According to DFT (PBEsol), a free-standing 2D crystal of W2S3Se (Cm) (1 ML) (remark: doubtful) has a VBM depth below vacuum of 5.65 eV.
According to revPBE+D3(BJ), a (100)-oriented surface of MgAg3 (I4/mmm) (8.1 Å thick film) has a workfunction of 3.92 eV.
According to DFT (PBE), a neutral Cl vacancy in vacancy-ordered double perovskite Rb2TeCl6 (Fm-3m) (36-atom cell, from the pure elements) has an E_f of 1.83 eV.
According to DFT-LDA, Sb substituting for Se in W4S7Se (P3m1) (1/4 substitution) (remark: doubtful: the moment doesn't fit the electron count, so bands are partly filled on this k-mesh) has a total spin magnetic moment of the cell of 0.509 Bohr magnetons and a maximum atom-resolved spin moment of 0.103 Bohr magnetons.
At the vdW-DF level, HfNiSi2 (Pmn2_1) (remark: doubtful: it includes the strain energy of another functional's geometry) shows an E_f of -0.34 eV atom⁻¹.
According to vdW-DF-cx, a (001)-oriented surface of rutile tin(IV) oxide (9.6 Å thick film) has a CBM depth below vacuum of 6.04 eV. As measured, SnO2 (P42/mnm) has an electron affinity of 4.3 eV.
According to PET-OMat-S (machine-learned potential), a neutral In-on-Pt antisite (12-fold site) in Pt5InPb (P4/mmm) (28-atom cell, from the pure elements) has an E_f of -0.11 eV.
At the DFT (PBE) level, the (001) surface of IrPd2NiGe2 (P-4m2) (6.4 Å film) shows a workfunction of 4.62 eV.
At the DFT (PBE) level, AlGaAs2 (P4/mmm) shows a mean density of states in a window of roughly ±0.4 eV centred on EF of 0.462 states/eV per atom and a ΔH_mix relative to AlAs (Fm-3m) and GaAs (Fm-3m) of 5.080 meV per atom.
According to PBE0@PBE, the (10-10) surface of YF3 (P-3m1) (13.6 Å film) has a theoretical band gap Eg of 10.19 eV.
At the r2SCAN meta-GGA level, the (100) surface of SnGeO4 (I-4m2) (3.9 Å film) shows a surface energy γ of 0.88 J/m2.
According to MACE-MPA-0 (machine-learned potential), W2TaMoGe2Si6 (I4mm) has a G_VRH of 163.0 GPa, an E_Hill of 400.5 GPa, a maximum zone-centre phonon frequency ω_max of the modelled cell of 401.3 cm⁻¹ and a ΔH_mix relative to WMoGeSi3 (P4mm) and WTaGeSi3 (P4mm) of 0.883 meV per atom.
According to PET-MAD-S 1.6 (machine-learned potential), HfZrTiN3 (Imm2) has an E_f of -1.94 eV atom⁻¹.
At the DFT (PBEsol) level, a neutral vacancy on the Cu sublattice in Cu2Ga2S3Se (C2) (supercell size: 32 atoms) (remark: doubtful) shows a theoretical largest energy gap near the Fermi level of 0.829 eV and a theoretical HOMO-LUMO gap of 0.000 eV. In experiments on undoped CuGaS1.5Se0.5 (alloy, I-42d), the optical gap is 2.14 eV (absorption).
According to vdW-DF-cx, In substituting for W in a sheet of WSeTe (1 in 12) (remark: doubtful) has a workfunction of 5.02 eV.
According to PET-OMAD-S (machine-learned potential), GaAl5As6 (Pmm2) has an E_f of -0.41 eV atom⁻¹.
At the SevenNet-l3i5 (machine-learned potential) level, a neutral Co vacancy in B2 CoFe (Pm-3m) (32-atom cell, Co-rich) shows an E_f of 1.25 eV.
At the r2SCAN meta-GGA level, a neutral Co-on-Hf antisite in HfCoNiSi2 (C2/m) (30-atom cell) shows a mean density of states in a window of roughly ±0.4 eV centred on EF of 0.489 states/eV per atom, an electron spin polarization in an energy window around EF of 5.89 %, a total spin magnetic moment of the cell of 5.942 Bohr magnetons and a maximum atom-resolved spin moment of 1.294 Bohr magnetons.
According to DFT (PBE), Al substituting for Si (site 3 of 4) in HfTiSi4 (Amm2) (doped with 25% aluminum) has a mean density of states in a window of roughly ±0.4 eV centred on EF of 0.313 states/eV per atom.
At the BLYP level, Pt substituting for Pd in PdF4 (I41md) (1 in 6) shows a theoretical largest energy gap near the Fermi level of 0.586 eV and a theoretical HOMO-LUMO gap of 0.586 eV.
At the DFT-LDA level, a (11-20)-oriented surface of aluminum(III) oxide (Al2O3) (R-3) (4.8 Å thick film) shows a CBM depth below vacuum of 3.99 eV. In experiments on Al2O3 (amorphous), the electron affinity is 3 eV.
According to WC, a (11-20)-oriented surface of MgCd2SeTe2 (P3m1) (4.5 Å thick film) (remark: doubtful: it includes the strain energy of another functional's geometry) has a surface energy γ of 0.29 J/m2.
According to CHGNet 0.3.0 (machine-learned potential), LaCo2Ge2 (I4/mmm) has a cell volume per atom of 17.2 Å³/atom.
At the DFT (PBE) level, a (110)-oriented surface of MgZnO2 (P4/mmm) (6.4 Å thick film) shows a surface energy γ of 0.71 J/m2.